{"compound": "CSiSn2", "space_group": "Pmn2_1", "method": "DFT (LDA)", "theoretical band gap [eV]": 0.00}
{"compound": "AlAsGa2InSb3", "space_group": "Cm", "method": "DFT (PBEsol)", "remark": "doubtful: it includes the strain energy of another functional's geometry", "energy of mixing from InGa2AlSb4 and InGa2AlAs4 in the Cm structure [meV/atom]": 33.39}
{"compound": "diamond cubic Si", "space_group": "Fd-3m", "system": "(001) surface, 5.4 Å film, hydrogen-capped", "method": "HSE06@PBE", "ionization potential [eV]": 5.79}
{"compound": "1T-Te2Ti", "space_group": "P-3m1", "system": "2D sheet, 1-layer-thick film", "method": "SevenNet-l3i5 (machine-learned potential)", "remark": "doubtful: it includes the strain energy of another functional's geometry", "energy of formation [eV per atom]": -0.71}
{"compound": "MgZn3S4", "space_group": "P3m1", "method": "DFT (PBEsol)", "lattice constant a [Å]": 3.832, "lattice constant c [Å]": 12.60, "density [g/cm³]": 3.614, "mean distance to the nearest neighbour [Å]": 2.334, "shortest distance between two atoms [Å]": 2.318}
{"compound": "L12 LaSn3(111) surface", "space_group": "Pm-3m", "system": "d_slab = 13.7 Å", "method": "PW91", "remark": "doubtful", "density of states within about 0.2 eV of the Fermi level [states/eV per atom]": 0.487}
{"compound": "beta-N4Si3", "system": "In_Si, 1-in-12 replacement", "method": "DFT (PBEsol)", "remark": "doubtful", "net spin moment of the cell [μB]": 0.323, "largest spin moment on one atom [μB]": 0.112}
{"compound": "CN2Zr3", "space_group": "P-3m1", "method": "SevenNet-0 (machine-learned potential)", "energy of formation [eV per atom]": -1.46}
{"compound": "Ge4HfO16Si2Sn", "space_group": "Cm", "method": "DFT (r2SCAN)", "volume [Å³ per atom]": 9.7}
{"compound": "AsGaInSb(11-20) surface", "space_group": "R3m", "system": "d_slab = 4.4 Å", "method": "DFT (PBE)", "electron affinity [eV]": 3.76}
{"compound": "SSe5W3", "system": "2D sheet", "method": "hybrid DFT (HSE06)", "remark": "doubtful", "ionization potential [eV]": 5.71}
{"compound": "HfSn3O8", "space_group": "C222", "system": "V substituting for Sn (site 2 of 2), 1 in 12", "method": "DFT (PBEsol)", "net spin moment of the cell [μB]": 1, "largest spin moment on one atom [μB]": 0.728}
{"compound": "NiPd(11-20) surface", "space_group": "R-3m", "system": "d_slab = 5.4 Å", "method": "DFT (PBE)", "density of states within about 0.2 eV of the Fermi level [states/eV per atom]": 1.807, "spin polarisation near the Fermi level [%]": -85.31, "largest spin moment on one atom [μB]": 0.983}
{"compound": "B1 AgCl(001) surface", "system": "d_slab = 10.9 Å", "method": "DFT (PBEsol)", "electron affinity [eV]": 4.50, "observed": "AgCl (Fm-3m): electron affinity 3 eV"}
{"compound": "WS2", "space_group": "P63/mmc", "system": "neutral S vacancy, 24-atom cell", "method": "DFT (PBEsol)", "theoretical widest gap near the Fermi level [eV]": 0.361, "theoretical gap between filled and empty levels [eV]": 0.361, "observed": "undoped WS2 (layer-type, P63/mmc): band gap 1.35 eV"}
{"compound": "SSeSn", "space_group": "P2/m", "system": "2D sheet, 3 ML", "method": "PBE0", "ionization potential [eV]": 6.96}